DFT-PBEsol predicts that PdCu₃ [Cmcm] (on the lattice of PdZn3) has a theoretical bandgap of 0.00 eV. When unstrained PdCu3 (Fm-3m) is measured, the band gap is 0 eV (a metal, no gap).
PET-OMat-S (machine-learned potential) gives SrMg₂N₂ [P3̄m1] (-1.5% uniaxial strain along [1-100]) an E_strain of 1.773 meV/atom and a uniaxial normal stress (compression negative) of -2.557 GPa.
LAK gives Co₂CuAl [I4/mmm] a DOS near E_F (about ±0.2 eV) of 1.008 states/eV per atom, an average Fermi velocity of 2.803 10⁵ m/s, a spin polarization near E_F of -68.12 % and a max. atomic spin moment m_s of 1.735 μ_B.
DFT-HSE06 predicts that Ba2CaSiO [C2/m] (remark: doubtful: it includes the strain energy of another functional's geometry) has an energy relative to the composition-weighted average of Ca₃SiO and Ba₃SiO in their Imma forms of 68.33 meV/atom.
MACE-MPA-0 (machine-learned potential) predicts that HfZr₃C₂As₂ [P3m1] has a C44 of 102.7 GPa, a ν_VRH of 0.259, a v_L (polycrystal) of 5.583 km s⁻¹, an aggregate shear-wave velocity V_S of 3.184 km s⁻¹ and a Debye temperature (elastic) of 415.1 K.
DFT-HSE06 gives AgCuCdSiS₄ [I4̄] a theoretical bandgap of 2.12 eV.
PBEsol+SOC gives VWRhPt [Pmmm] (remark: doubtful: it includes the strain energy of another functional's geometry) a formation energy from the elements of -0.35 eV/atom.
r²SCAN+rVV10 predicts that 2H-SnS2 [P-3m1] (+3.6% shear strain between [0001] and [11-20]) has an E_strain of 0.911 meV/atom and a τ_shear of 0.344 GPa.